First-principles data

compound, space group, system, functional, remark, result
RuHf₂, "P3̄m1, #164", -, DFT (PBEsol), -, V/N 17.8 Å3/atom
Al₄GaAs₅, "I4̄m2, #119", -, GFN1-xTB (tight binding), -, lowest zone-center optical phonon frequency (negative if imaginary) 51.75 cm⁻¹
AgIrMg₄Ge₂, "P6̄m2, #187", -, MACE-MPA-0 (machine-learned potential), -, enthalpy of formation -0.23 eV/atom
CaHOBr, P63mc, -, RPA@r2SCAN, -, enthalpy of formation -2.23 eV/atom
Hg₆SeS₅, "P1, #1", -, MACE-MPA-0+D3(BJ) (machine-learned potential), -, transverse elastic wave velocity in the polycrystal 1.327 km/s; θD from the mean sound velocity 151.6 K
Ga₃InSb₂As₂, "R3m, #160", -, PBEsol+D3(BJ), doubtful: it includes the strain energy of another functional's geometry, enthalpy of formation -0.10 eV/atom
Pt₅Ca, "P6/mmm, #191", -, DFT (PBEsol), -, D(E) averaged from about 0.2 eV below to about 0.2 eV above EF 0.601 states/eV per atom
ZnHf₂N, "P6₃/mmc, #194", at 6 GPa, DFT-LDA, -, D(E) averaged from about 0.2 eV below to about 0.2 eV above EF 0.421 states/eV per atom
In₂Zn₂ScLu₃, "I4mm, #107", -, rev-vdW-DF2, -, D(E) averaged from about 0.4 eV below to about 0.4 eV above EF 0.650 states/eV per atom
AlPGeS, P3m1, -, r2SCAN+D3(BJ), -, V/N 21.9 Å3/atom
Hg₂Rh₃Sb, "P3̄m1, #164", -, r2SCAN+D3(BJ)-ATM+SOC, -, enthalpy of formation -0.12 eV/atom
Al2CS, I-42d, -, DFT (r2SCAN), -, total (electronic + ionic) dielectric constant 9.9